Calculated properties

Within transition-state theory on HSE06-D3(BJ)//r2SCAN+rVV10 with a CCSD(T) cluster correction, the reaction O-Sn(NMe2)(OH)2* + H2O → O-Sn(OH)3* + HNMe2 (co-reactant's ligand exchange; following O-H* + Sn(NMe2)4 → O-Sn(NMe2)3* + HNMe2 and then O-Sn(NMe2)3* + H2O → O-Sn(NMe2)2(OH)* + HNMe2 and then O-Sn(NMe2)2(OH)* + H2O → O-Sn(NMe2)(OH)2* + HNMe2; the grafted Sn is bonded to one O of the surface) on (101) surface of α-cristobalite SiO2 with 4.9 Q³ silanols per nm² (1.63 nm² cell) (remark: r2SCAN+rVV10 missed its lab check on barriers; the products lie above the transition state) is found to have a log10 of the rate of crossing the barrier in s⁻¹ (from the gas at 1 Torr, per free site, 200 °C) of 5.0, a log10 of the rate of crossing the barrier in s⁻¹ (from the gas at 1 Torr, per free site, 300 °C) of 4.5, a log10 of the rate of crossing the barrier in s⁻¹ (from the gas at 1 Torr, per free site, 400 °C) of 4.2, a log10 of the rate constant of crossing the barrier in s⁻¹ (from the adsorbed state, 100 °C) of 9.2, a log10 of the rate constant of crossing the barrier in s⁻¹ (from the adsorbed state, 200 °C) of 9.9 and a log10 of the rate constant of crossing the barrier in s⁻¹ (from the adsorbed state, 300 °C) of 10.5.
Within r2SCAN ΔSCF on r2SCAN+rVV10 geometries, an F atom (bonded to Si, and to Mo of the surface) of intact adsorbed SiMe3F on adsorbate-free Mo(110) (coverage 0.89 per nm²) (remark: not checked against measurements; at best metastable, as a reacted form is lower) is found to have a core-level F 1s binding-energy shift (relative to F bonded to Si in gaseous SiMe3F, after adding the adsorbate-free surface's work function) of -0.64 eV, an initial-state part of the F 1s shift (relative to F bonded to Si in gaseous SiMe3F, after adding the adsorbate-free surface's work function) of 2.09 eV and a final-state (screening) part of the F 1s shift (relative to F bonded to Si in gaseous SiMe3F, after adding the adsorbate-free surface's work function) of -2.73 eV.
Within RPBE//rev-vdW-DF2, SiH2Cl2* on Co/Si-terminated CoSi(100) precovered with 3.4 CO/nm² (1.17 nm² cell) (remark: the same calculation in rev-vdW-DF2 missed its lab check on clean surfaces) is found to have an adsorption energy (negative if bound) of -0.69 eV.
the second intermediate in the aqueous cleavage of the Zn-O bond of Zn(OH)(H2O)2-OZn(OH)(H2O)2 (a cluster model of an oxide of In, Ga, Zn or Sn, such as IGZO or ITO) by HF2⁻ (3 further explicit waters, etchant at 1 mol/L, a path on which the metal first binds the new group; at this point: with the bond whole and a new group other than water on the metal) was studied in B3LYP-D4/C-PCM, where its Zn-O distance (bond to the leaving group) equals 1.974 Å.
the vapor-phase conversion of RuOF4 and SiH2I2 into RuOF3I and SiH2FI by exchange of ligands was studied in PBE0-D3(BJ)//ωB97X-D3(BJ) (remark: not checked against measurements), where its reaction enthalpy at 298 K equals -125.6 kJ/mol.
An ordered monolayer of the phosphonic acid C8H19O3P (R-PO(OH)2 → RPO3H* + H*, R = octyl, H* on a surface anion) on pristine RuO2(110) (2.55 molecules per nm², 1 per cell) was studied in rev-vdW-DF2 (remark: this kind of calculation missed its lab check; r2SCAN+rVV10's magnetism here may be an artefact; without spin, though the layer may be magnetic), where its monolayer thickness (from the uncoated surface's top atom to the molecules', not counting H) equals 6.5 Å.
Within binary-encounter-Bethe (BEB) theory on Hartree-Fock orbitals with an ωB97M-V threshold, gaseous CoCp(NMe3) (name: (cyclopentadienyl)(trimethylamine)cobalt) (remark: not checked against measurements) is found to have a total electron-impact ionization cross section at 50 eV of 23.2 Å², a total electron-impact ionization cross section at 70 eV of 25.0 Å², a total electron-impact ionization cross section at 100 eV of 24.9 Å², a total electron-impact ionization cross section at 200 eV of 20.6 Å², a total electron-impact ionization cross section at 500 eV of 12.6 Å² and a total electron-impact ionization cross section at 1000 eV of 7.80 Å².
Within HSE06 hybrid DFT, N on O's site next to a vacancy of O in monoclinic HfO2 (space group P21/c) (on the O site with 4 Hf neighbours at a mean 2.20 Å and the O site with 3 Hf neighbours at a mean 2.08 Å, net spin 1 μB at charge +2 and 0 μB at charge +1, in a metastable form at charge +2) (remark: one charge is never the lowest (negative U); the host also self-traps holes; such barriers missed their lab check, and real ones can be far lower) is found to have a classical capture barrier from the configuration-coordinate curves (hole capture at charge +1) of 0.02 eV and a Marcus capture barrier (hole capture at charge +1) of 0.03 eV.